HSE06 predicts that Y2GaInN4 (#65) (remark: doubtful: the cell's symmetry or starting geometry may have kept it from a lower structure) has a calculated E_gap of 1.2 eV.
SCAN gives Nb2Ru3IrCo2 (Pmm2) (at 15 GPa) a density of electronic states g(E) within roughly 0.2 eV on either side of the Fermi level of 0.827 states/eV per atom.